First-principles data

[r2SCAN] HfTiWSi6 (space group P2): mean density of states in a window of roughly ±0.2 eV centred on EF = 0.237 states/eV per atom
[PBEsol] AuLaF6 (space group Fm-3m, #225) (remark: doubtful): mean density of states in a window of roughly ±0.2 eV centred on EF = 0.854 states/eV per atom
[PBEsol+SOC] RuMn2Si (space group Pmmm, #47) (remark: doubtful): mean density of states in a window of roughly ±0.2 eV centred on EF = 0.601 states/eV per atom, maximum local spin moment = 2.724 μB, maximum absolute m_orb over all atomic sites = 0.014 μB
[r2SCAN] Hf2MgB6 (space group P6/mmm, #191): mean density of states in a window of roughly ±0.2 eV centred on EF = 0.154 states/eV per atom
[PBEsol] AlB2-type ZrB2 (space group P6/mmm, #191): mean density of states in a window of roughly ±0.2 eV centred on EF = 0.109 states/eV per atom, directionally averaged bare plasma frequency = 4.461 eV, ħω_p,ab = 4.523 eV, c-axis unscreened plasma energy = 4.334 eV, ρ0λ averaged over transport directions = 22.66 10⁻¹⁶ Ω m², ρλ figure of merit for basal-plane transport = 21.99 10⁻¹⁶ Ω m²
[r2SCAN] MoAs2 (space group C2/m, #12), +2.25% shear strain between [001] and [010]: mean density of states in a window of roughly ±0.2 eV centred on EF = 0.325 states/eV per atom, strain energy per atom = 2.007 meV atom⁻¹, σ_shear = 1.699 GPa
[vdW-DF3-opt2] MoNbN (space group P4/nmm, #129), -1% biaxial strain in the (001) plane: mean density of states in a window of roughly ±0.2 eV centred on EF = 0.292 states/eV per atom, strain energy per atom = 5.402 meV atom⁻¹, average in-plane stress (tensile positive) = -6.873 GPa
[rev-vdW-DF2] LaMgGe2 (space group P4/mmm, #123), on the lattice of MgLaSn2: mean density of states in a window of roughly ±0.2 eV centred on EF = 0.586 states/eV per atom, mean carrier speed at the Fermi energy = 6.401 10⁵ m/s
[revTPSS] NiLaC2 (space group Amm2, #38): mean density of states in a window of roughly ±0.2 eV centred on EF = 0.513 states/eV per atom, mean carrier speed at the Fermi energy = 2.960 10⁵ m/s
[OFR2] Al3RhHf2 (space group R-3m, #166): mean density of states in a window of roughly ±0.2 eV centred on EF = 0.731 states/eV per atom
[rev-vdW-DF2] AuPdSrSi2 (space group I-4m2, #119), +1.2% uniaxial strain along [110]: mean density of states in a window of roughly ±0.2 eV centred on EF = 0.444 states/eV per atom, strain energy per atom = 0.615 meV atom⁻¹, uniaxial normal stress (compression negative) = 0.873 GPa
[optB86b-vdW] PdNbGe (space group P63/mmc, #194): mean density of states in a window of roughly ±0.2 eV centred on EF = 0.637 states/eV per atom
[HSE06] SnIn3 (space group I4/mmm, #139) (remark: doubtful: it relaxed to a cell whose proportions differ from the given one's by over 8%): mean density of states in a window of roughly ±0.2 eV centred on EF = 0.387 states/eV per atom, mean carrier speed at the Fermi energy = 11.67 10⁵ m/s
[r2SCAN] Al5CuHf (space group P4/mmm, #123): mean density of states in a window of roughly ±0.2 eV centred on EF = 0.431 states/eV per atom
[r2SCAN] Ru3Hf2Zr (space group P4/mmm, #123), on the lattice of ZrTi2Ru3: mean density of states in a window of roughly ±0.2 eV centred on EF = 0.218 states/eV per atom, directionally averaged bare plasma frequency = 5.241 eV, ħω_p,ab = 5.350 eV, c-axis unscreened plasma energy = 5.014 eV, ρ0λ averaged over transport directions = 15.83 10⁻¹⁶ Ω m², ρλ figure of merit for basal-plane transport = 15.38 10⁻¹⁶ Ω m²
[AM05] Zn2Ni3W (space group P4/mmm, #123): mean density of states in a window of roughly ±0.2 eV centred on EF = 0.527 states/eV per atom
[PBEsol] PbSn2Si (space group P3m1, #156): mean density of states in a window of roughly ±0.2 eV centred on EF = 0.213 states/eV per atom
[LDA] FeN4 (space group P-1, #2), -3% biaxial strain in the (001) plane, other dimensions held: mean density of states in a window of roughly ±0.2 eV centred on EF = 0.345 states/eV per atom, spin polarization around the Fermi energy = -38.71 %, maximum local spin moment = 0.136 μB
[HSEsol] TiAu5 (space group Cmmm), at 5 GPa: mean density of states in a window of roughly ±0.2 eV centred on EF = 0.338 states/eV per atom, spin polarization around the Fermi energy = 7.57 %, maximum local spin moment = 0.894 μB
[PBEsol] L12 InAg3: mean density of states in a window of roughly ±0.2 eV centred on EF = 0.295 states/eV per atom, mean carrier speed at the Fermi energy = 12.23 10⁵ m/s
[r2SCAN] rock-salt ScSe (space group Fm-3m, #225), +0.75% biaxial strain in the (110) plane: mean density of states in a window of roughly ±0.2 eV centred on EF = 0.612 states/eV per atom, mean carrier speed at the Fermi energy = 6.544 10⁵ m/s, strain energy per atom = 1.176 meV atom⁻¹, average in-plane stress (tensile positive) = 1.179 GPa
[WC] MoCuAl (space group I4mm): mean density of states in a window of roughly ±0.2 eV centred on EF = 0.512 states/eV per atom, mean carrier speed at the Fermi energy = 4.734 10⁵ m/s
[PBEsol] AlTa4Si (space group I422, #97): mean density of states in a window of roughly ±0.2 eV centred on EF = 0.616 states/eV per atom, polycrystalline shear modulus in the Voigt-Reuss-Hill approximation = 120.7 GPa, polycrystalline Young's modulus (Hill) = 303.6 GPa, C11 = 325.9 GPa, C12 = 171.1 GPa, C13 = 128.1 GPa
[WC] ordered Si0.5Ge0.5 (space group P63/mmc, #194): mean density of states in a window of roughly ±0.2 eV centred on EF = 0.370 states/eV per atom, mean carrier speed at the Fermi energy = 11.01 10⁵ m/s, energy difference ΔE with respect to the zincblende phase = 269.7 meV atom⁻¹